Calculated properties

When gaseous PbMe2 is calculated with PBE0-D3(BJ), the Pb-C distance (centre to ligand) is 2.278 Å, the intrinsic atomic orbital charge on the central Pb is 0.62 e and the Bader charge on the central Pb is 0.79 e.
We ran ωB97X-D3(BJ) on gaseous PbMe2⁻ (doublet, anion of: dimethyllead) and found that its Pb-C distance (center to ligand) is 2.333 Å and its C-Pb-C angle is 90 degrees.